Simulation summary

Crystal	Space group	System	Method	Remark	Result
Pb₃Bi₂S₆ (lead bismuth sulfide)	R3̄m	-	rVV10	-	mean electron effective mass 0.24 m_e
NiAu₃In₂ intermetallic	P3̄m1	-	HSE06	without LO-TO splitting	highest zone-center phonon frequency 157 cm-1
ordered Ga₀.₄Al₀.₆P₀.₂Sb₀.₈	R3m	+1.5% shear strain between [0001] and [11-20]	PBEsol	-	lowest optical phonon at the zone centre (negative if imaginary) 35.72 cm⁻¹
CoTeI	Pmmn	-	rVV10	-	lowest optical phonon at the zone centre (negative if imaginary) 51.36 cm⁻¹